Computed values

H-terminated Ge dangling bond (Ge2O≡Ge-H) near the HfO2/Ge(001) interface, 0.3 Å deep in Ge, interface 2, bottom Ge(001)/HfO2 interface
functional: r2SCAN
remark: one site in one model; this method missed its lab check
Ge–H interatomic distance, q = 0: 1.520 Å
harmonic Ge-H stretch wavenumber, charge state 0: 2148 cm^-1
anharmonic Ge-H stretch vibration wavenumber, q = 0: 2068 cm^-1
harmonic ν(Ge-D) at q = 0: 1530 cm^-1
anharmonic stretch wavenumber of the Ge-D bond, charge 0: 1489 cm^-1

Ge dangling bond (backed by two Si and one Ge) with added H near the interface of SiO2 on relaxed Si0.25Ge0.75(001), 0.9 angstroms inside the Si0.25Ge0.75 from interface 1
functional: r2SCAN
remark: one site in one model; this method missed its lab check
Ge–H interatomic distance, q = 0: 1.537 Å
harmonic Ge-H stretch wavenumber, charge state 0: 2061 cm^-1
anharmonic Ge-H stretch vibration wavenumber, q = 0: 1992 cm^-1
harmonic ν(Ge-D) at q = 0: 1468 cm^-1
anharmonic stretch wavenumber of the Ge-D bond, charge 0: 1433 cm^-1